First-principles data

According to r2SCAN+U, WNbSrBaO6 [No. 216] has a W-site Vzz of -0.46 ×10²¹ V/m², an asymmetry parameter of the electric field gradient at W of 0.00, an O-site Vzz of 2.60 ×10²¹ V/m², an asymmetry parameter of the electric field gradient at O of 0.48, an O quadrupolar coupling constant CQ (absolute value) of 1.61 MHz and a highest zero-field quadrupole resonance frequency of the O nuclei of 0.463 MHz.

According to r2SCAN meta-GGA, CoHoSi [No. 62] has a Co-site Vzz of 4.84 ×10²¹ V/m², an asymmetry parameter of the electric field gradient at Co of 0.95, a Co quadrupolar coupling constant CQ (absolute value) of 49.2 MHz, a highest zero-field quadrupole resonance frequency of the Co nuclei of 9.52 MHz, a Si-site Vzz of 1.55 ×10²¹ V/m² and an asymmetry parameter of the electric field gradient at Si of 0.35.

According to r2SCAN meta-GGA, Pd2Pt2Cu5 [P-1] has a Pd-site Vzz of 1.61 ×10²¹ V/m², an asymmetry parameter of the electric field gradient at Pd of 0.48, a Pd quadrupolar coupling constant CQ (absolute value) of 25.7 MHz and a highest zero-field quadrupole resonance frequency of the Pd nuclei of 7.40 MHz.

According to r2SCAN meta-GGA, MgPdAg2 [P4/mmm] has a Mg-site Vzz of 0.69 ×10²¹ V/m², an asymmetry parameter of the electric field gradient at Mg of 0.00, a Mg quadrupolar coupling constant CQ (absolute value) of 3.30 MHz, a highest zero-field quadrupole resonance frequency of the Mg nuclei of 0.989 MHz, a Pd-site Vzz of -4.87 ×10²¹ V/m² and an asymmetry parameter of the electric field gradient at Pd of 0.00.

According to r2SCAN meta-GGA, Zn2NiCa [No. 63] has a Ca-site Vzz of 2.64 ×10²¹ V/m², an asymmetry parameter of the electric field gradient at Ca of 0.88, a Ca quadrupolar coupling constant CQ (absolute value) of 2.61 MHz, a highest zero-field quadrupole resonance frequency of the Ca nuclei of 0.512 MHz, a Ni-site Vzz of 2.00 ×10²¹ V/m² and an asymmetry parameter of the electric field gradient at Ni of 0.11.

At the r2SCAN meta-GGA level, Ca4Co2NiC5 [C2/m] shows a Co-site Vzz of -11.5 ×10²¹ V/m², an asymmetry parameter of the electric field gradient at Co of 0.06, a Co quadrupolar coupling constant CQ (absolute value) of 117 MHz, a highest zero-field quadrupole resonance frequency of the Co nuclei of 25.0 MHz, a Ni-site Vzz of 6.16 ×10²¹ V/m² and an asymmetry parameter of the electric field gradient at Ni of 0.13.

At the r2SCAN meta-GGA level, PdNi3TiZr2As4 [No. 6] shows a Ti-site Vzz of 3.49 ×10²¹ V/m², an asymmetry parameter of the electric field gradient at Ti of 0.90, a Ti quadrupolar coupling constant CQ (absolute value) of 20.8 MHz and a highest zero-field quadrupole resonance frequency of the Ti nuclei of 4.08 MHz.

At the r2SCAN meta-GGA level, Y2Al [Pnma] shows an Al-site Vzz of -1.08 ×10²¹ V/m², an asymmetry parameter of the electric field gradient at Al of 0.63, an Al quadrupolar coupling constant CQ (absolute value) of 3.82 MHz and a highest zero-field quadrupole resonance frequency of the Al nuclei of 1.07 MHz.